Calculations on the reaction Zr(acac)4* → Zr vacancy + Zr(acac)4(g) at a top Zr atom (originally bonded to already come out onto the surface, 6.4 Å from its site, and has 6 F) on fluorinated monoclinic ZrO2(-111), with 18.0 F per nm² (in a rebuilt form of the surface, 1.33 nm² cell) with rev-vdW-DF2//r²SCAN+rVV10 (remark: not checked against measurements; a state may be metastable; crowded by its periodic images; includes a rearrangement of the surface; the surface has many rebuilt forms, and lower ones may exist; the surface is metastable, as it has a lower form) yield an E_des of the etch product of 2.76 eV.
With r²SCAN+rVV10, we obtain for the reaction Hf(NMe2)3* + Cl* → Hf vacancy + HfCl(NMe2)3(g) at a top Hf atom (originally bonded to 4 O and 3 Cl) on chlorinated monoclinic HfO2(-111) surface at a Cl coverage of 9.2 nm⁻² (1.31 nm² slab cell) (remark: not checked against measurements; includes the strain of a crowded layer; may include a rearrangement of the surface) an E_des of the etch product of 1.42 eV.
With rev-vdW-DF2//r²SCAN+rVV10, we obtain for the reaction Zr(PMe3)* + 4 F* → Zr vacancy + ZrF4(PMe3)(g) at a top Zr atom (originally bonded to 6 F) on (-111) crystal plane of beta-phase ZrF4, as a surface (1.80 nm² slab cell) (remark: not checked against measurements; a state may be metastable) an E_des of the etch product of 2.27 eV.
Calculations on the reaction Ga(acac)2* + F* → Ga vacancy + GaF(acac)2(g) at a top Ga atom (originally bonded to 5 F) on GaF3(01-12) at its fivefold site (2.01 nm² cell) with HSE06-D3(BJ)//r²SCAN+rVV10 (remark: not checked against measurements; a state may be metastable) yield an E_des of the etch product of 4.04 eV.
Calculations on the reaction GaBr* + 2 F* → Ga vacancy + GaF2Br(g) at a top Ga atom (originally bonded to 3 F and 2 O) on fluorinated (010)-oriented beta-phase Ga2O3, fluorine areal density 11.6×10¹⁴ cm⁻² (1.37 nm² slab cell) with r²SCAN+rVV10 (remark: not checked against measurements; the surface is metastable, as it has a lower form) yield an E_des of the etch product of 4.99 eV.
Calculations on the reaction ZnH* + F* → Zn vacancy + ZnHF(g) at a top Zn atom (originally bonded to 5 F) on ZnF2(110) (1.65 nm² cell) with r²SCAN+rVV10 (remark: not checked against measurements; a state may be metastable) yield an E_des of the etch product of 2.90 eV.
With HSE06-D3(BJ)//r²SCAN+rVV10, we obtain for the reaction Mg(OiPr)* + Cl* → Mg vacancy + MgCl(OiPr)(g) at a top Mg atom (originally bonded to 5 Cl) on MgCl2 (10-14) (1.56 nm² slab cell) (remark: not checked against measurements) an E_des of the etch product of 3.96 eV.
With HSE06-D3(BJ)//r²SCAN+rVV10, we obtain for the reaction InI2* + F* → In vacancy + InFI2(g) at a top In atom (originally bonded to 3 O and 3 F) on fluorinated (111) facet of bixbyite In2O3 carrying 3.4 F per square nanometre (1.78 nm² slab cell) (remark: not checked against measurements; a state may be metastable) an E_des of the etch product of 5.66 eV.
With r²SCAN+rVV10, we obtain for the reaction Zn(CH3COO)* + F* → Zn vacancy + ZnF(CH3COO)(g) at a top Zn atom (originally bonded to 4 F and 1 O) on fluorinated wurtzite ZnO(10-10), with 11.9 F per nm² (1.34 nm² cell) (remark: not checked against measurements; the surface is metastable, as it has a lower form) an E_des of the etch product of 2.99 eV.
With rev-vdW-DF2//r²SCAN+rVV10, we obtain for the reaction Al(hfac)3* → Al vacancy + Al(hfac)3(g) at a top Al atom (originally bonded to 5 F) on α-AlF3(11-20) surface (1.39 nm² slab cell) (remark: not checked against measurements; a state may be metastable) an E_des of the etch product of 2.25 eV.
With ωB97M-V//r²SCAN+rVV10, we obtain for the reaction Ag(SMe2)* + Cl* → Ag vacancy + AgCl(SMe2)(g) at a top Ag atom (originally bonded to 4 Cl) on AgCl (100) (1.81 nm² slab cell) (remark: not checked against measurements; the whole slab distorted, so it may not be the real surface) an E_des of the etch product of 2.73 eV.
Calculations on the reaction MgCl2(PMe3)* + 2 H* (on O) → Mg vacancy holding 2 H + MgCl2(PMe3)(g) at a top Mg atom (originally bonded to 5 O) on (100)-oriented MgO with a clean surface (1.41 nm² slab cell) with rev-vdW-DF2//r²SCAN+rVV10 (remark: not checked against measurements; a state may be metastable) yield an E_des of the etch product of 2.70 eV.